How well do first-principles methods describe Ce3In (Pm-3m)?

Band gap: calculated: r2SCAN+rVV10 0.00 eV; r2SCAN 0.00 eV; PBE 0.00 eV | expt.: 0 eV (Cu3Au type, a metal, no gap)